Computed values

crystal  space group  functional  calculated band gap [eV]
Au$_2$AgK$_3$Sb$_2$  C2/m  hybrid DFT (HSE06)  1.4
Rh$_2$Hg$_3$S$_6$  C2/m  hybrid DFT (HSE06)  1.3
NaRb$_5$Se$_3$  Amm2  hybrid DFT (HSE06)  2.6
CdSO4  P3121  DFT (r2SCAN)  3.8